Relaxed structures from a DFT study of the reaction GaCl3(g) + NH2* → NH(GaCl2)* + HCl(g) (exchange with a surface group; the two bonds swap partners) at a surface Ga atom on otherwise clean GaN(10-10)

They can include metastable forms and reference structures, such as a clean host or a free molecule. Learned potentials proposed many of the starting structures, and made any amorphous part.

A slab (Cl3Ga49H19N49), relaxed in r2SCAN+rVV10 with the first 48 atoms held:
120
Lattice="12.7076 0 0 0 10.3482 0 0 0 25" pbc="T T F"
H 0 4.658 6
H 3.177 4.658 6
H 6.354 4.658 6
H 9.531 4.658 6
H 0 9.832 6
H 3.177 9.832 6
H 6.354 9.832 6
H 9.531 9.832 6
H 0 2.281 6.529
H 3.177 2.281 6.529
H 6.354 2.281 6.529
H 9.531 2.281 6.529
H 0 7.455 6.529
H 3.177 7.455 6.529
H 6.354 7.455 6.529
H 9.531 7.455 6.529
Ga 0 0 7.483
Ga 3.177 0 7.483
Ga 6.354 0 7.483
Ga 9.531 0 7.483
N 0 1.949 7.483
N 3.177 1.949 7.483
N 6.354 1.949 7.483
N 9.531 1.949 7.483
Ga 0 5.174 7.483
Ga 3.177 5.174 7.483
Ga 6.354 5.174 7.483
Ga 9.531 5.174 7.483
N 0 7.123 7.483
N 3.177 7.123 7.483
N 6.354 7.123 7.483
N 9.531 7.123 7.483
Ga 1.589 2.587 8.4
Ga 4.765 2.587 8.4
Ga 7.942 2.587 8.4
Ga 11.119 2.587 8.4
N 1.589 4.536 8.4
N 4.765 4.536 8.4
N 7.942 4.536 8.4
N 11.119 4.536 8.4
Ga 1.589 7.761 8.4
Ga 4.765 7.761 8.4
Ga 7.942 7.761 8.4
Ga 11.119 7.761 8.4
N 1.589 9.71 8.4
N 4.765 9.71 8.4
N 7.942 9.71 8.4
N 11.119 9.71 8.4
N 1.595 1.927 10.221
N 4.759 1.927 10.219
N 7.938 1.93 10.222
N 11.127 1.927 10.223
Ga 1.585 5.126 10.244
Ga 4.763 5.138 10.231
Ga 7.945 5.13 10.243
Ga 11.122 5.129 10.248
N 1.59 7.094 10.222
N 4.767 7.099 10.22
N 7.94 7.095 10.223
N 11.118 7.096 10.22
Ga 1.584 10.315 10.244
Ga 4.763 10.317 10.238
Ga 7.946 10.314 10.243
Ga 11.121 10.312 10.246
Ga 0.017 2.58 11.134
Ga 6.336 2.576 11.118
Ga 9.537 2.584 11.103
Ga 3.175 7.767 11.1
Ga 6.354 7.766 11.1
Ga 9.533 7.761 11.108
Ga 12.706 7.762 11.109
Ga 3.176 2.572 11.152
N 0.001 4.519 11.16
N 3.193 4.517 11.155
N 6.341 4.522 11.165
N 9.526 4.522 11.168
N -0.001 9.697 11.161
N 3.181 9.699 11.156
N 6.352 9.698 11.158
N 9.529 9.696 11.163
N 0.014 1.909 13.006
N 3.173 1.928 13.002
N 6.349 1.922 12.982
N 9.537 1.904 12.994
Ga 3.124 5.122 13.018
Ga 6.39 5.137 13.029
N 3.192 7.07 12.992
N 6.347 7.082 13.004
N 9.526 7.078 13.001
N 12.702 7.068 12.99
Ga 0.011 5.117 13.087
Ga 9.537 5.13 13.095
Ga 0.002 10.313 13.091
Ga 3.158 10.328 13.063
Ga 6.362 10.321 13.06
Ga 9.535 10.307 13.087
Ga 7.947 2.72 13.61
Ga 11.133 2.716 13.639
Ga 1.587 7.875 13.629
Ga 4.759 7.928 13.619
Ga 7.944 7.906 13.638
Ga 11.124 7.895 13.639
Ga 1.588 2.684 13.822
Ga 4.761 2.554 13.873
N 1.598 4.524 13.88
N 4.767 4.485 13.869
N 7.933 4.512 13.896
N 11.121 4.509 13.889
N 1.593 9.662 13.859
N 4.763 9.718 13.897
N 7.936 9.698 13.891
N 11.119 9.686 13.889
H 4.728 4.783 14.847
H 4.706 0.791 15.526
N 4.789 1.806 15.7
Cl 1.504 1.879 16.074
H 5.708 1.935 16.122
Ga 3.49 2.432 17.008
Cl 3.723 4.575 17.125
Cl 3.649 1.354 18.837

A slab (Cl3Ga49H19N49), relaxed in r2SCAN+rVV10 with the first 48 atoms held:
120
Lattice="12.7076 0 0 0 10.3482 0 0 0 25" pbc="T T F"
H 0 4.658 6
H 3.177 4.658 6
H 6.354 4.658 6
H 9.531 4.658 6
H 0 9.832 6
H 3.177 9.832 6
H 6.354 9.832 6
H 9.531 9.832 6
H 0 2.281 6.529
H 3.177 2.281 6.529
H 6.354 2.281 6.529
H 9.531 2.281 6.529
H 0 7.455 6.529
H 3.177 7.455 6.529
H 6.354 7.455 6.529
H 9.531 7.455 6.529
Ga 0 0 7.483
Ga 3.177 0 7.483
Ga 6.354 0 7.483
Ga 9.531 0 7.483
N 0 1.949 7.483
N 3.177 1.949 7.483
N 6.354 1.949 7.483
N 9.531 1.949 7.483
Ga 0 5.174 7.483
Ga 3.177 5.174 7.483
Ga 6.354 5.174 7.483
Ga 9.531 5.174 7.483
N 0 7.123 7.483
N 3.177 7.123 7.483
N 6.354 7.123 7.483
N 9.531 7.123 7.483
Ga 1.589 2.587 8.4
Ga 4.765 2.587 8.4
Ga 7.942 2.587 8.4
Ga 11.119 2.587 8.4
N 1.589 4.536 8.4
N 4.765 4.536 8.4
N 7.942 4.536 8.4
N 11.119 4.536 8.4
Ga 1.589 7.761 8.4
Ga 4.765 7.761 8.4
Ga 7.942 7.761 8.4
Ga 11.119 7.761 8.4
N 1.589 9.71 8.4
N 4.765 9.71 8.4
N 7.942 9.71 8.4
N 11.119 9.71 8.4
N 1.595 1.927 10.221
N 4.759 1.928 10.219
N 7.938 1.93 10.222
N 11.127 1.927 10.223
Ga 1.585 5.126 10.245
Ga 4.763 5.138 10.231
Ga 7.945 5.13 10.243
Ga 11.122 5.129 10.248
N 1.59 7.094 10.222
N 4.766 7.1 10.22
N 7.941 7.095 10.223
N 11.118 7.096 10.22
Ga 1.585 10.315 10.244
Ga 4.763 10.317 10.238
Ga 7.946 10.314 10.242
Ga 11.121 10.312 10.246
Ga 0.017 2.58 11.134
Ga 6.336 2.576 11.119
Ga 9.537 2.584 11.103
Ga 3.175 7.766 11.101
Ga 6.355 7.766 11.099
Ga 9.533 7.761 11.108
Ga 12.706 7.762 11.109
Ga 3.175 2.572 11.152
N 0.001 4.519 11.16
N 3.193 4.517 11.155
N 6.34 4.522 11.165
N 9.526 4.522 11.168
N -0.001 9.696 11.161
N 3.18 9.698 11.156
N 6.352 9.698 11.157
N 9.529 9.696 11.163
N 0.013 1.909 13.006
N 3.173 1.929 13.003
N 6.349 1.923 12.983
N 9.537 1.904 12.994
Ga 3.124 5.121 13.02
Ga 6.39 5.138 13.029
N 3.193 7.069 12.995
N 6.347 7.082 13.004
N 9.526 7.078 13.001
N 12.702 7.068 12.99
Ga 0.011 5.117 13.087
Ga 9.537 5.13 13.095
Ga 0.002 10.312 13.091
Ga 3.158 10.329 13.063
Ga 6.363 10.322 13.06
Ga 9.535 10.307 13.087
Ga 7.947 2.72 13.61
Ga 11.133 2.716 13.64
Ga 1.587 7.874 13.63
Ga 4.76 7.93 13.617
Ga 7.944 7.907 13.637
Ga 11.124 7.895 13.639
Ga 1.588 2.683 13.823
Ga 4.76 2.554 13.874
N 1.597 4.524 13.881
N 4.767 4.486 13.871
N 7.933 4.513 13.896
N 11.121 4.509 13.889
N 1.593 9.661 13.859
N 4.763 9.719 13.896
N 7.936 9.698 13.891
N 11.119 9.686 13.89
H 4.726 4.783 14.849
H 4.705 0.793 15.53
N 4.787 1.808 15.703
Cl 1.5 1.872 16.072
H 5.705 1.938 16.124
Ga 3.485 2.434 17.007
Cl 3.696 4.578 17.115
Cl 3.645 1.36 18.839

A slab (Cl2Ga49H18N49), relaxed in r2SCAN+rVV10 with the first 48 atoms held:
118
Lattice="12.7076 0 0 0 10.3482 0 0 0 25" pbc="T T F"
H 0 4.658 6
H 3.177 4.658 6
H 6.354 4.658 6
H 9.531 4.658 6
H 0 9.832 6
H 3.177 9.832 6
H 6.354 9.832 6
H 9.531 9.832 6
H 0 2.281 6.529
H 3.177 2.281 6.529
H 6.354 2.281 6.529
H 9.531 2.281 6.529
H 0 7.455 6.529
H 3.177 7.455 6.529
H 6.354 7.455 6.529
H 9.531 7.455 6.529
Ga 0 0 7.483
Ga 3.177 0 7.483
Ga 6.354 0 7.483
Ga 9.531 0 7.483
N 0 1.949 7.483
N 3.177 1.949 7.483
N 6.354 1.949 7.483
N 9.531 1.949 7.483
Ga 0 5.174 7.483
Ga 3.177 5.174 7.483
Ga 6.354 5.174 7.483
Ga 9.531 5.174 7.483
N 0 7.123 7.483
N 3.177 7.123 7.483
N 6.354 7.123 7.483
N 9.531 7.123 7.483
Ga 1.589 2.587 8.4
Ga 4.765 2.587 8.4
Ga 7.942 2.587 8.4
Ga 11.119 2.587 8.4
N 1.589 4.536 8.4
N 4.765 4.536 8.4
N 7.942 4.536 8.4
N 11.119 4.536 8.4
Ga 1.589 7.761 8.4
Ga 4.765 7.761 8.4
Ga 7.942 7.761 8.4
Ga 11.119 7.761 8.4
N 1.589 9.71 8.4
N 4.765 9.71 8.4
N 7.942 9.71 8.4
N 11.119 9.71 8.4
N 1.606 1.927 10.224
N 4.767 1.933 10.209
N 7.944 1.931 10.217
N 11.136 1.928 10.228
Ga 1.583 5.12 10.247
Ga 4.763 5.138 10.231
Ga 7.948 5.132 10.244
N 1.585 7.09 10.221
N 4.767 7.1 10.218
N 7.934 7.1 10.228
N 11.113 7.093 10.221
Ga 1.57 10.317 10.232
Ga 4.77 10.33 10.222
Ga 7.94 10.317 10.248
Ga 11.115 10.314 10.248
Ga 11.126 5.122 10.253
Ga 6.342 2.587 11.113
Ga 9.543 2.581 11.109
Ga 3.172 7.747 11.093
Ga 6.346 7.767 11.106
Ga 9.53 7.761 11.111
Ga 12.701 7.757 11.112
N 3.188 9.682 11.113
Ga 0.033 2.573 11.158
Ga 3.192 2.584 11.158
N 0.005 4.512 11.167
N 3.194 4.525 11.157
N 6.341 4.535 11.165
N 9.527 4.521 11.167
N 6.333 9.699 11.181
N 9.52 9.697 11.169
N 12.7 9.693 11.158
Ga 3.106 0.012 12.934
N 6.369 1.941 12.947
N 0.04 1.903 13.029
N 3.228 1.938 12.983
N 9.546 1.903 13.003
Ga 3.12 5.084 13.036
Ga 6.385 5.139 13.033
N 12.694 7.04 12.992
N 3.189 7.051 12.992
N 6.325 7.103 13.025
N 9.515 7.077 13.004
Ga 6.367 0.017 13.057
Ga 0.025 5.082 13.104
Ga 9.541 5.125 13.096
Ga 9.526 10.308 13.098
Ga 12.698 10.312 13.095
Ga 7.952 2.726 13.613
Ga 1.577 7.846 13.614
Ga 7.939 7.91 13.644
Ga 11.121 7.879 13.64
Ga 11.151 2.703 13.653
Ga 4.727 7.897 13.653
N 1.604 9.63 13.779
Ga 1.646 2.615 13.924
N 1.604 4.477 13.909
N 4.771 4.498 13.882
N 7.934 4.522 13.892
N 11.121 4.499 13.892
N 4.699 9.736 13.913
N 7.913 9.702 13.902
N 11.111 9.67 13.888
Ga 4.81 2.551 13.969
H 4.756 4.788 14.861
Ga 4.253 0.206 15.657
N 5.008 1.875 15.716
Cl 1.977 1.497 15.908
H 5.981 1.853 16.016
Cl 3.998 8.845 16.944
